r2SCAN+rVV10 gives antipolar orthorhombic (Pbca) ZrO2 with Ag on 6.25% of the cation sites and compensating vacancies on 4.69% of the O sites (stress-free, one quasi-random Zr30Ag2O61 cell) (remark: not checked against measurements) an energy referenced to the monoclinic P2_1/c phase of 18.1 meV per formula unit.